First-principles data

Compound & Space group & Case & Functional & Remark & Result \\
\hline
Ca2Pd2GaSn3 & Cm & pressure: 0.5 GPa & r²SCAN & - & cell volume per atom 22 Å³/atom \\
Ba2Fe2O7 & Fd-3m & cell parameters taken from Ba2Ru2O7 & r²SCAN & doubtful: the cells may be in different spin or electronic states, so their differences needn't come from the stated change & net magnetization 0.5 μB/atom \\
C10Br22 & P-1 & - & optB88-vdW & doubtful: it includes the strain energy of another functional's geometry & ΔHf 0.1 eV/atom \\
MgAuSb & F-43m & ε_biax = +2% in the (001) plane & HSEsol & - & theoretical E_gap 0.0 eV \\